compound & symmetry & theory & width of hyperbolic range [eV] & mean interband ε2 from 800 to 2500 nm \\
\hline
tetragonal InMgCa$_{6}$ & I4/mmm & r²SCAN & 0.00 & 29 \\
NbV2Ir & Ama2 & r²SCAN & 0.00 & 63 \\
monoclinic Cr$_{2}$KO$_{4}$ & P2/m & r2SCAN+U & 0.56 & 1.8 \\
hexagonal Zn$_{3}$Rh$_{2}$Ba & P6/mmm & r²SCAN & 0.00 & 30 \\
hexagonal Au$_{3}$Pd$_{2}$Sc$_{3}$ & P-62m & r²SCAN & 0.00 & 39 \\
orthorhombic In$_{5}$Pd$_{6}$Hf & Cmmm & r²SCAN & 0.00 & 37 \\
monoclinic ZnPd$_{8}$P$_{2}$ & C2/m & r²SCAN & 0.00 & 42 \\
Pt2AuGa2 & P4/mbm & r²SCAN & 0.00 & 25 \\